Calculated properties

formula; space group; system; functional; remark; result
monoclinic Cs₃KSc₂In₂O₈; C2/m, No. 12; -; SevenNet-l3i5 (machine-learned potential); -; "polycrystalline shear wave velocity 2.741 km s⁻¹; Debye temperature (elastic) 357.3 K"
orthorhombic HfZr₃N₂; Amm2, No. 38; (010) surface plane, 15.2 Å slab; LDA; -; N(E) within ~0.2 eV of E_F 0.665 states/eV per atom
tetragonal Zr₃Pd₂In; P4/mmm, No. 123; -; r2SCAN+rVV10; -; N(E) within ~0.2 eV of E_F 0.796 states/eV per atom
rhombohedral Ti₂Ta₂Ru₃Cu; R3m, No. 160; (11-20) surface plane, 6.6 Å slab; HSE06; -; N(E) within ~0.2 eV of E_F 0.616 states/eV per atom
Rb4Na2BiAs; C2/m; -; MACE-MPA-0 (machine-learned potential); -; formation energy -0.34 eV per atom
tetragonal Sc₂Ge; P4/nmm, No. 129; Sn_Ge, sublattice concentration 1/8; PBEsol; -; N(E) within ~0.4 eV of E_F 0.928 states/eV per atom
tetragonal Ti₂MoRu; P4/mmm, No. 123; V_Ru⁰, calculated in a cell of 32 atoms; HSEsol; -; N(E) within ~0.4 eV of E_F 0.758 states/eV per atom
Ni2InTe; Pbcm; -; PET-OMat-S (machine-learned potential); -; formation energy -0.18 eV per atom
monoclinic Ga₅P₃As₂; Cm, No. 8; (010) surface plane, 5.9 Å slab; MACE-MPA-0 (machine-learned potential); -; γ_surf 0.67 J/m²
tetragonal Co₄Pt₅Zn; P4/mmm, No. 123; (110) surface plane, 5.7 Å slab; r2SCAN+rVV10; doubtful; spin polarisation of the electronic states near the Fermi level -52.90 %
monoclinic VFe₂S₄; Pm, No. 6; -; PBEsol; -; formation energy -0.71 eV per atom
Ti2Mo2C3; R-3m; neutral C vacancy (next to 3 Mo and 3 Ti), 28-atom cell; r²SCAN; -; "mean radial shift ⟨Δr⟩ of the defect's first neighbours (negative if inward) 0.033 angstrom; maximum host-atom displacement 0.063 angstrom"